Calculated properties

## B1 Ni4 Zn1 (Immm, #71)
r2SCAN results
nearest neighbours (B–B): 1.72 Å
nearest neighbours (Ni–B): 1.93 Å
nearest neighbours (Ni–Zn): 2.45 Å

## BaSrAu2Sb2 (P-3m1)
r2SCAN+rVV10 results
nearest neighbours (Au–Sb): 2.74 Å
nearest neighbours (Sr–Au): 3.43 Å
nearest neighbours (Ba–Sb): 3.58 Å

## Fe4 Ru1 Ta5 (P4/mmm, #123)
r2SCAN results
nearest neighbours (Ta–Fe): 2.63 Å
nearest neighbours (Ta–Ru): 2.73 Å

## F11 Fe6 O1 (P1, #1)
r2SCAN+U results
nearest neighbours (Fe–O): 1.81 Å
nearest neighbours (Fe–F): 1.98 Å